LAK on r2SCAN geometries run on In-Ga-Zn oxide (amorphous, 3:1:1 metal atomic ratio), In atom (bonded to 5 O; 2.82 Å from the defect) at an O vacancy (charge +2; the missing O was bonded to 1 In and 2 Ga; nearest metals Ga at 2.1 Å, Ga at 2.2 Å, In at 2.8 Å, In at 3.4 Å and In at 3.5 Å) (remark: such values missed their lab check, which had only other elements; a learned potential made the glass) finished: quadrupole coupling C_Q of ¹¹⁵In = 283 MHz